Calculated properties

Crystal	Space group	Functional	Result	expt.
Ga4As2Se3	Imm2	r2SCAN+rVV10	mass density 5.15 g/cm^3; signed distance to the hull of all other phases (positive above) 8 meV per atom; cohesive energy 3.50 eV per atom	-
LaTi3SnSb3	Fmmm	DFT (r2SCAN)	mass density 6.87 g/cm^3; signed distance to the hull of all other phases (positive above) 24 meV per atom; cohesive energy 4.35 eV per atom; Fermi-level density of states 0.54 per eV per atom	-
cubic SrHfO3	-	DFT (r2SCAN)	mass density 7.47 g/cm^3; signed distance to the hull of all other phases (positive above) 39 meV per atom; cohesive energy 6.95 eV per atom	SrHfO3 (orthorhombic perovskite, Pnma): density 7.6 g/cm³
Ac3Sn	Pm-3m	DFT (PBE)	mass density 8.80 g/cm^3; signed distance to the hull of all other phases (positive above) 73 meV per atom; cohesive energy 3.89 eV per atom; Fermi-level density of states 1.25 per eV per atom	-
norsethite BaMg(CO3)2	R-3c	DFT (r2SCAN)	mass density 3.83 g/cm^3; signed distance to the hull of all other phases (positive above) 1 meV per atom; cohesive energy 5.93 eV per atom	BaMg(CO3)2 (norsethite): density 3.837 g/cm³
HfOSe	P4/nmm	r2SCAN+rVV10	mass density 10.39 g/cm^3; signed distance to the hull of all other phases (positive above) 78 meV per atom; cohesive energy 6.73 eV per atom	-
YPd2P2	I4/mmm	DFT (PBE)	mass density 7.24 g/cm^3; signed distance to the hull of all other phases (positive above) 30 meV per atom; cohesive energy 4.67 eV per atom; Fermi-level density of states 0.26 per eV per atom	-
Li2TiTeO6	Pnn2	r2SCAN+rVV10	mass density 4.59 g/cm^3; signed distance to the hull of all other phases (positive above) -18 meV per atom; cohesive energy 5.02 eV per atom	-
BaBiO2I	Cmcm	vdW-DF3-opt2	mass density 6.74 g/cm^3; signed distance to the hull of all other phases (positive above) -83 meV per atom	-
ReB2-type OsB2	-	DFT (r2SCAN)	mass density 12.98 g/cm^3; signed distance to the hull of all other phases (positive above) 13 meV per atom; cohesive energy 7.05 eV per atom; Fermi-level density of states 0.31 per eV per atom	OsB2 (orthorhombic, Pmmn): density 12.83 g/cm³ (theoretical density)
Ti3As4Se2S4	P-3m1	DFT (r2SCAN)	mass density 3.99 g/cm^3; signed distance to the hull of all other phases (positive above) 5 meV per atom; cohesive energy 4.25 eV per atom; Fermi-level density of states 0.15 per eV per atom	-
La3ThN4	Pm-3m	DFT (r2SCAN)	mass density 8.05 g/cm^3; signed distance to the hull of all other phases (positive above) 15 meV per atom; cohesive energy 6.20 eV per atom; Fermi-level density of states 0.19 per eV per atom	-